Calculated properties

1. Re2P in Pnma: r²SCAN plasma frequency 4.36 eV, rms Fermi velocity 4.93 ×10⁵ m/s, resistivity times mean free path 13.3 ×10⁻¹⁶ Ω m², lowest plasma frequency 3.84 eV, highest plasma frequency 4.70 eV, resistivity times mean free path along best axis 11.8 ×10⁻¹⁶ Ω m²
2. Mn₃Ge in Pm3̄n: r²SCAN volume 14 Å³/atom
3. KCd(CO₃)₂ in C2/c: r²SCAN formation energy -1.5 eV/atom
4. Cm₄SiS₃ in I4/mmm: r²SCAN plasma frequency 3.11 eV, rms Fermi velocity 4.85 ×10⁵ m/s, resistivity times mean free path 26.4 ×10⁻¹⁶ Ω m², lowest plasma frequency 3.10 eV, highest plasma frequency 3.12 eV, resistivity times mean free path along best axis 24.6 ×10⁻¹⁶ Ω m²
5. Sr₈P₅Se in I4̄: r²SCAN+rVV10 resistivity times mean free path along worst axis 51.9 ×10⁻¹⁶ Ω m²
6. C4H12N2O9SU in C2/m: r²SCAN+rVV10 mean Bader charge (N) -0.08 e, mean Bader charge (H) 0.09 e, mean Bader charge (U) 3.11 e, mean Bader charge (C) 0.24 e, mean Bader charge (O) -1.00 e, mean Bader charge (S) 4.09 e
7. KOsF₈ in P4/nmm: r²SCAN mean Bader basin volume (K) 19.8 Å³, mean Bader basin volume (Os) 8.2 Å³, mean Bader basin volume (F) 13.1 Å³
8. BaMgSi in Pnma: r²SCAN mean Bader basin volume (Ba) 28.9 Å³, mean Bader basin volume (Mg) 8.9 Å³, mean Bader basin volume (Si) 46.0 Å³
9. TbRu₂Si₂ in I4/mmm: r²SCAN permittivity at 633 nm (ε1) 5.6, permittivity at 633 nm (ε2) 15
10. CaIr₂GaP in P4/nmm: r²SCAN electrons per atom (filled shells, Ir 5d) 8.1, band centre from the Fermi level (filled shells, Ir 5d) -3.40 eV, electrons per atom (filled shells, Ga 4s) 1.2, band centre from the Fermi level (filled shells, Ga 4s) -7.16 eV, electrons per atom (filled shells, Ga 4p) 2.2, band centre from the Fermi level (filled shells, Ga 4p) -4.00 eV
11. Cu₂CdGeTe₃Se in Cm: r²SCAN+rVV10 field gradient Vzz (Ge) 1.57 ×10²¹ V/m², field gradient's asymmetry (Ge) 0.18, quadrupole coupling size (Ge) 7.46 MHz, highest NQR line (Ge) 1.24 MHz, field gradient Vzz (Se) 25.7 ×10²¹ V/m², field gradient's asymmetry (Se) 0.19
12. Sc₆MgAl₅ in Cmmm: r²SCAN resistivity times mean free path along worst axis 27.1 ×10⁻¹⁶ Ω m²
13. Zr6PdZn in Pm-3: r²SCAN permittivity at 633 nm (ε1) -16, permittivity at 633 nm (ε2) 27
14. Pt₂HfGa in P6₃/mmc: r²SCAN formation energy -1.1 eV/atom
15. Tl₂PaBr₄Cl₂ in C2/m: HSE06 calculated band gap 2.8 eV
16. Ni₂Cu₇Zn₃ in I4/mmm: r²SCAN absorption of a small sphere in water (400 to 700 nm) 23 μm²/μm³, absorption of a small sphere in water (700 to 1350 nm) 3.4 μm²/μm³
17. K₂BaO₂ in P3̄m1: HSE06 calculated least direct gap 4.17 eV, calculated band gap with spin-orbit coupling 3.76 eV
18. Sc4Pd3Au2 in C2/m: r²SCAN width of hyperbolic range 0.00 eV, mean interband ε2 from 800 to 2500 nm 34
19. KCaCrF₆ in P3̄1c: HSE06 sizes of the largest moments within atomic spheres (Cr) 2.44 μB
20. Rb₄NaMg₃F₁₂ in Im3̄m: r²SCAN plasma frequency 0.84 eV, rms Fermi velocity 0.74 ×10⁵ m/s, resistivity times mean free path 54.4 ×10⁻¹⁶ Ω m², spin polarisation of current -100 %
21. CeCoSi₂ in Cmcm: r²SCAN mean Bader charge (Ce) 1.47 e, mean Bader charge (Co) -0.84 e, mean Bader charge (Si) -0.32 e
22. Ga₂O(PO₄) in P1̄: r²SCAN volume 11 Å³/atom
23. Y₂ZnGa in Fm3̄m: r²SCAN plasma frequency 3.52 eV, rms Fermi velocity 4.10 ×10⁵ m/s, resistivity times mean free path 17.5 ×10⁻¹⁶ Ω m²
24. Y₂RhPt in Fm3̄m: r²SCAN interband ε2 (0.5 eV) 15, interband ε2 (0.75 eV) 29, interband ε2 (1 eV) 22, interband ε2 (1.25 eV) 17, interband ε2 (1.5 eV) 13, interband ε2 (2 eV) 7.6